Simulation summary

Formula; Space group; System; Functional; Remark; Ionization potential [eV]
tetragonal NbNiLiO4 (110); No. 95; -; r2SCAN; -; 5.85
monoclinic Ca2MgB2O6 (11-2); No. 12; -; r2SCAN; -; 5.52
orthorhombic ZnMg2Se2S (110); No. 36; -; r2SCAN; -; 6.50
MgZnS2; I-42d; (102) surface; r2SCAN; -; 6.53
γ-Mg2GeO4 (100); -; -; r2SCAN+rVV10; -; 7.68
P2-type CoNaO2 (10-10); -; non-spin-polarized; r2SCAN; -; 3.07
Ho2MgTiO6; P21/c; (111) surface; r2SCAN; 4f levels left out; 6.65
sulvanite-type TaCu3Se4 (100); -; -; r2SCAN; -; 4.69